Computed values

Calculations on the reaction AlMe2(OiPr) → AlMe(OiPr)* + Me* (AlMe2(OiPr) = isopropoxodimethylaluminium) at a full inhibitor layer of butanethiol (bound by BuSH → C4H9S* + ½ H2; 5.7 per nm²), less one molecule per cell, on clean ruthenium (0001) surface (supercell area 1.57 nm², p$_{gas}$ = 10 Pa) with transition-state theory on r2SCAN+rVV10 (remark: not checked against measurements; from a constrained structure, not a true saddle; the top may be a constrained point on the way into the layer; with estimated vibrations) yield a Arrhenius activation energy of the reaction from the adsorbed state (250 °C) of 0.25 eV, a log10 of the prefactor of the reaction from the adsorbed state in s⁻¹ (250 °C) of 12.1, a log10 of the rate constant of the reaction from the adsorbed state in s⁻¹ (250 °C) of 9.6, a log10 of the reverse rate constant in s⁻¹ (250 °C) of 2.5 and a log10 of the forward rate per site in s⁻¹, ignoring the reverse reaction (250 °C) of 0.7. Calculations on the reaction C5H7O2* + H2O → Hacac + OH* at a full inhibitor layer of acetylacetone (enol) (bound by Hacac → C5H7O2* + ½ H2; 2.7 per nm²) on clean tungsten (110) surface (supercell area 1.48 nm², p$_{gas}$ = 10 Pa) with transition-state theory on r2SCAN+rVV10 (remark: this method missed its lab check on layers' densities and losses) yield a Arrhenius activation energy of the reaction from the adsorbed state (250 °C) of 0.48 eV, a log10 of the prefactor of the reaction from the adsorbed state in s⁻¹ (250 °C) of 12.9, a log10 of the rate constant of the reaction from the adsorbed state in s⁻¹ (250 °C) of 8.3, a log10 of the reverse rate constant in s⁻¹ (250 °C) of 12.5, a Arrhenius activation energy of desorption of the gaseous product (250 °C) of 2.34 eV and a log10 of the prefactor of desorption of the gaseous product in s⁻¹ (250 °C) of 20.7. Calculations on the reaction O-H* + WCl5 → O-WCl4* + HCl at a full inhibitor layer of acetylacetone (enol) (bound by Hacac + OH* → C5H7O2* + H2O; 3.6 per nm²), less one molecule per cell, on amorphous Al2O3 with 7.2 OH per nm² (1.11 nm² cell, gas at 10 Pa) with transition-state theory on HSE06-D3(BJ)//r2SCAN+rVV10 (remark: not checked against measurements; from a constrained structure, not a true saddle; one patch of a glass that a learned potential made; the slab has a lower form; the top may be a constrained point on the way into the layer; with estimated vibrations) yield a Arrhenius activation energy of the reaction from the adsorbed state (400 °C) of 0.67 eV, a log10 of the rate constant of the reaction from the adsorbed state in s⁻¹ (400 °C) of 8.2 and a log10 of the reaction probability per collision (400 °C) of -1.3. Calculations on the reaction Ru(tmm)(CO)3 → Ru(tmm)(CO)2* + CO* (Ru(tmm)(CO)3 = tricarbonyl(trimethylenemethane)ruthenium) at a full inhibitor layer of CF3COOH (bound by CF3COOH → C2O2F3* + ½ H2; 5.6 per nm²), less one molecule per cell, on clean TiN(100) (supercell area 1.78 nm², p$_{gas}$ = 10 Pa) with transition-state theory on optB88-vdW//r2SCAN+rVV10 (remark: not checked against measurements; from a constrained structure, not a true saddle; its electronic state is in doubt; with estimated vibrations) yield a Arrhenius activation energy of the reaction from the adsorbed state (250 °C) of 1.07 eV, a log10 of the rate constant of the reaction from the adsorbed state in s⁻¹ (250 °C) of 1.0 and a log10 of the forward rate per site in s⁻¹, ignoring the reverse reaction (250 °C) of -5.8. Calculations on the reaction N-H* + HfCpCl3 → N-Hf(C5H5)Cl2* + HCl (HfCpCl3 = trichloro(cyclopentadienyl)hafnium) at a full inhibitor layer of acetylacetone (enol) (bound by Hacac + NH2* → C5H7O2* + NH3; 3.4 per nm²), less one molecule per cell, on a-Si$_{3}$N$_{4}$ with an areal density of 4.3 per nm² for NH$_{2}$ and 4.3 per nm² for NH (supercell area 1.16 nm², p$_{gas}$ = 10 Pa) with transition-state theory on rev-vdW-DF2//r2SCAN+rVV10 (remark: not checked against measurements; from a constrained structure, not a true saddle; its edge-sharing tetrahedra may be unusually reactive; one patch of a glass that a learned potential made; the slab has a lower form; with estimated vibrations) yield a Arrhenius activation energy of the reaction from the adsorbed state (250 °C) of 2.31 eV, a log10 of the rate constant of the reaction from the adsorbed state in s⁻¹ (250 °C) of -9.1 and a log10 of the reaction probability per collision (250 °C) of -21.2. With transition-state theory on rev-vdW-DF2//r2SCAN+rVV10, we obtain for the reaction [C4H9O3P]H* + HfCl4 → [C4H9O3P]HfCl3* + HCl at a full inhibitor layer of butylphosphonic acid (bound by BuPO3H2 + OH* → PC4H10O3* + H2O; 3.4 per nm²), less one molecule per cell, on amorphous SiO2 with 4.1 OH per nm² (1.45 nm² cell, gas at 10 Pa) (remark: not checked against measurements; from a constrained structure, not a true saddle; one patch of a glass that a learned potential made; the constraint may raise the top; the products lie above the transition state; the slab has a lower form; with estimated vibrations) a Arrhenius activation energy of the reaction from the adsorbed state (250 °C) of 0.45 eV, a log10 of the rate constant of the reaction from the adsorbed state in s⁻¹ (250 °C) of 8.8 and a log10 of the reaction probability per collision (250 °C) of 0.0. With transition-state theory on HSE06-D3(BJ)//r2SCAN+rVV10, we obtain for the reaction [C4H9S]* + MoCl5 → Cl* + [C4H9S]MoCl4 at a full inhibitor layer of butanethiol (bound by BuSH + OH* → C4H9S* + H2O; 2.7 per nm²), less one molecule per cell, on amorphous TiO2 with 4.1 OH per nm² (1.46 nm² cell, gas at 10 Pa) (remark: not checked against measurements; from a constrained structure, not a true saddle; one patch of a glass that a learned potential made; the products lie above the transition state; with estimated vibrations) a Arrhenius activation energy of the reaction from the adsorbed state (400 °C) of 0.46 eV, a log10 of the rate constant of the reaction from the adsorbed state in s⁻¹ (400 °C) of 9.8 and a log10 of the reaction probability per collision (400 °C) of 0.0. Calculations on the reaction Ru(EtCp)2 → C14H17Ru* + H* (by C-H scission; Ru(EtCp)2 = bis(ethylcyclopentadienyl)ruthenium) at a full inhibitor layer of hexanethiol (bound by HexSH → C6H13S* + ½ H2; 6.1 per nm²), less one molecule per cell, on clean copper (111) surface (supercell area 1.48 nm², p$_{gas}$ = 10 Pa) with transition-state theory on optB88-vdW//r2SCAN+rVV10 (remark: not checked against measurements; a higher saddle may lie on the way; an unconfirmed saddle; the inhibitors move aside, over an unknown barrier; with estimated vibrations) yield a Arrhenius activation energy of the reaction from the adsorbed state (250 °C) of 2.93 eV, a log10 of the rate constant of the reaction from the adsorbed state in s⁻¹ (250 °C) of -14.3, a log10 of the reverse rate constant in s⁻¹ (250 °C) of 10.9 and a log10 of the reaction probability per collision (250 °C) of -25.4. With transition-state theory on rev-vdW-DF2//r2SCAN+rVV10, we obtain for the reaction O-H* + Hf(MeCp)2Me(OMe) → O-Hf(MeCp)2Me* + MeOH (Hf(MeCp)2Me(OMe) = methoxo(methyl)bis(methylcyclopentadienyl)hafnium) on amorphous HfO2 with 6.7 OH per nm² (1.19 nm² cell, gas at 10 Pa) (remark: this method missed its lab check on sticking probabilities; a lower path may exist; one patch of a glass that a learned potential made) a Arrhenius activation energy of the reaction from the adsorbed state (250 °C) of 0.84 eV, a log10 of the rate constant of the reaction from the adsorbed state in s⁻¹ (250 °C) of 3.3, a log10 of the reverse rate constant in s⁻¹ (250 °C) of 10.5 and a log10 of the reaction probability per collision (250 °C) of -4.4. With transition-state theory on optB88-vdW//r2SCAN+rVV10, we obtain for the reaction Ru(EtCp)2 → C14H17Ru* + H* (by C-H scission; Ru(EtCp)2 = bis(ethylcyclopentadienyl)ruthenium) at a full inhibitor layer of acetic acid (bound by AcOH → C2H3O* + O* + ½ H2; 3.9 per nm²) on clean molybdenum (110) surface (supercell area 1.54 nm², p$_{gas}$ = 10 Pa) (remark: not checked against measurements; with estimated vibrations) a Arrhenius activation energy of the reaction from the adsorbed state (250 °C) of 1.58 eV, a log10 of the rate constant of the reaction from the adsorbed state in s⁻¹ (250 °C) of -2.3, a log10 of the reverse rate constant in s⁻¹ (250 °C) of 4.2 and a log10 of the reaction probability per collision (250 °C) of -10.2. With transition-state theory on r2SCAN+rVV10, we obtain for the reaction [C4H9O3P]H* + Ru(EtCp)2 → [C4H9O3P]Ru(EtCp)* + EtCpH (Ru(EtCp)2 = bis(ethylcyclopentadienyl)ruthenium) at a full inhibitor layer of butylphosphonic acid (bound by BuPO3H2 + H* → PC4H10O3* + H2; 5.1 per nm²), less one molecule per cell, on Si(100)-(2×1), with one H on each dimer atom (1.18 nm² cell, gas at 10 Pa) (remark: not checked against measurements; a higher saddle may lie on the way; with estimated vibrations) a Arrhenius activation energy of the reaction from the adsorbed state (250 °C) of 4.00 eV, a log10 of the prefactor of the reaction from the adsorbed state in s⁻¹ (250 °C) of 11.1, a log10 of the rate constant of the reaction from the adsorbed state in s⁻¹ (250 °C) of -27.5, a log10 of the reverse rate constant in s⁻¹ (250 °C) of -1.4 and a log10 of the reaction probability per collision (250 °C) of -39.4.